Calculated properties

SG4 gives LiScZrCoCu2Al3 (Pm) (remark: doubtful: the cell and its end members may not have kept one structure) an energy of mixing from Sc2ZrCoCu2Al3 and Li2ZrCoCu2Al3 in the Amm2 structure of 29.63 meV/atom.